| Formula | Symmetry | Case | Method | Bulk modulus [GPa] |
|---|---|---|---|---|
| MgCrSi | P4/nmm | - | r²SCAN | 76 |
| orthorhombic FeAlO3 | - | - | r2SCAN+U | 200 |
| ScTi9N9 | P-1 | - | r²SCAN | 259 |
| WFeB | Pnma | no spin | r²SCAN | 356 |